At the r²SCAN+D3(BJ) level, AgAuBr2Cl2 (P-1) shows a hole mass (harmonic mean over directions) of 1.180 m_e, a highest zone-centre vibration of the computed cell of 336.7 cm⁻¹ and an energy of mixing from AgAuCl4 and AgAuBr4 in the C2/c structure of 2.582 meV/atom.
According to r²SCAN, Li2Tl2STe2Se (C2) has a hole mass (harmonic mean over directions) of 0.399 m_e, a highest zone-centre vibration of the computed cell of 355.1 cm⁻¹ and an energy of mixing from Li2Tl2STe3 and Li2Tl2SSe3 in the C2 structure of 5.515 meV/atom.
According to LDA, LaBiAl2O6 (Imm2) (remark: doubtful: this method may have relaxed the cell to another structure than the given one) has a hole mass (harmonic mean over directions) of 1.559 m_e.
At the r²SCAN level, BaAu2SiTe4 (I222) shows a hole mass (harmonic mean over directions) of 0.434 m_e.
At the MGGAC level, MnNi2O6 (P-31m) (remark: doubtful) shows a hole mass (harmonic mean over directions) of 3.560 m_e.
According to HSE, LaBr2Cl (Cmcm) (remark: doubtful) has a hole mass (harmonic mean over directions) of 0.858 m_e.
According to LDA, Ca8N2P2TeSe (Amm2) has a hole mass (harmonic mean over directions) of 0.286 m_e.
According to MS-B86bl, HgMg2SSe2 (P3m1) has a hole mass (harmonic mean over directions) of 0.260 m_e.